HISS gives an oxygen–zirconium divacancy (V(O)–V(Zr)) in HZO (HfZrO4) in No. 7 (on the O site with 2 Hf + 1 Zr neighbours at a mean 2.11 Å, net spin 1 μB at charge +1 and 0 μB at charge 0, in a metastable form at charge 0) (remark: the host also self-traps holes; such barriers missed their lab check, and real ones can be far lower) a Marcus capture barrier (hole capture at charge 0) of 0.02 eV.